Crystal & Symmetry & Theory & Result \\
\hline
cubic CuSe & F-43m, cubic & PBEsol & logarithmic mean energy of the phonons that couple 8.5 meV; London penetration depth without defects 43 nm; coherence length without defects 322 nm; spread of the superconducting gap over the Fermi surface 34 %; product of λ and the phonons' mean square energy 120 meV² \\
cubic Zr3Ga & Pm-3m, cubic & PBEsol & logarithmic mean energy of the phonons that couple 16.0 meV; London penetration depth without defects 58 nm; coherence length without defects 833 nm; product of λ and the phonons' mean square energy 128 meV² \\